At the ωB97X-D3(BJ) level, gaseous AlH2(NMe3) (name: dihydrido(trimethylamine)aluminium) shows a zero-point energy correction of 3.733 eV.
At the ωB97X-D3(BJ) level, gaseous ZnCl(OH) (name: chloro(hydroxo)zinc) shows a zero-point energy correction of 0.377 eV.
According to ωB97X-D3(BJ), gaseous ReO2F3⁻ (doublet, anion of: trifluorodioxorhenium) has a zero-point energy correction of 0.342 eV, a lowest harmonic vibrational wavenumber of 149 1/cm and a highest ν_harm of 1047 1/cm.
According to ωB97X-D3(BJ), gaseous RhCp(CNMe)⁺ (doublet, cation of: (cyclopentadienyl)(methyl isocyanide)rhodium) has a zero-point energy correction of 3.620 eV.
At the ωB97X-D3(BJ) level, gaseous AlMe2(GeH3)⁺ (doublet, cation of: (germyl)dimethylaluminium) shows a zero-point energy correction of 2.549 eV.
According to ωB97X-D3(BJ), gaseous BCl3(thf)⁺ (doublet, cation of: trichloro(tetrahydrofuran)boron) has a zero-point energy correction of 3.499 eV.
At the ωB97X-D3(BJ) level, gaseous IrS⁻ (triplet, anion of: iridium monosulfide) shows a zero-point energy correction of 0.030 eV and a harmonic frequency of 477 1/cm.
According to ωB97X-D3(BJ), gaseous La(NH2)2⁺ (singlet, cation of: diamidolanthanum) has a zero-point energy correction of 1.324 eV, a lowest harmonic vibrational wavenumber of 119 1/cm and a highest ν_harm of 3580 1/cm.
At the ωB97X-D3(BJ) level, gaseous MoFCl3⁻ (quartet, anion of: trichlorofluoromolybdenum) shows a zero-point energy correction of 0.132 eV, a lowest harmonic vibrational wavenumber of 68 1/cm and a highest ν_harm of 624 1/cm.
According to ωB97X-D3(BJ), gaseous SnHI2⁻ (singlet, anion of: hydridodiiodotin) has a zero-point energy correction of 0.195 eV.
At the ωB97X-D3(BJ) level, gaseous SiH(NiPr2)⁺ (doublet, cation of: (diisopropylamido)hydridosilicon) shows a zero-point energy correction of 5.569 eV.
According to ωB97X-D3(BJ), gaseous AsH⁺ (doublet, cation of: arsenic monohydride) has a zero-point energy correction of 0.140 eV and a harmonic frequency of 2260 1/cm.
According to ωB97X-D3(BJ), gaseous Fe(OH)⁺ (quintet, cation of: hydroxoiron) has a zero-point energy correction of 0.312 eV.
According to ωB97X-D3(BJ), gaseous COBr (name: bromooxocarbon) has a zero-point energy correction of 0.163 eV.
At the ωB97X-D3(BJ) level, gaseous GeCl3(OSiH3)⁻ (doublet, anion of: trichloro(siloxy)germane) shows a zero-point energy correction of 0.902 eV.
At the ωB97X-D3(BJ) level, gaseous WCp(CO) (name: carbonyl(cyclopentadienyl)tungsten) (remark: a ground state's spin is unsure) shows a zero-point energy correction of 2.514 eV.
According to ωB97X-D3(BJ), gaseous CrBr4 (name: chromium tetrabromide) has a zero-point energy correction of 0.115 eV, a lowest harmonic vibrational wavenumber of 73 1/cm and a highest ν_harm of 400 1/cm.
According to ωB97X-D3(BJ), gaseous In(vinyl) (name: vinylindium) has a zero-point energy correction of 1.097 eV, a lowest harmonic vibrational wavenumber of 151 1/cm and a highest ν_harm of 3151 1/cm.
According to ωB97X-D3(BJ), gaseous MoCp(CO)2 (name: dicarbonyl(cyclopentadienyl)molybdenum) has a zero-point energy correction of 2.769 eV.
At the ωB97X-D3(BJ) level, gaseous Nb(NtBu) (name: (tert-butylimido)niobium) shows a zero-point energy correction of 3.447 eV.
At the ωB97X-D3(BJ) level, gaseous BEt2⁺ (singlet, cation of: diethylboron) shows a zero-point energy correction of 3.623 eV.
At the ωB97X-D3(BJ) level, gaseous Mo(NtBu)2(NMe2)2⁻ (doublet, anion of: bis(tert-butylimido)bis(dimethylamido)molybdenum) shows a zero-point energy correction of 11.288 eV.
At the ωB97X-D3(BJ) level, gaseous BF3(OH2)⁻ (doublet, in loosely held pieces, anion of: aquatrifluoroboron) shows a zero-point energy correction of 0.716 eV, a lowest harmonic vibrational wavenumber of 60 1/cm and a highest ν_harm of 3915 1/cm.
At the ωB97X-D3(BJ) level, gaseous SO3⁺ (doublet, cation of: sulfur trioxide) shows a zero-point energy correction of 0.293 eV.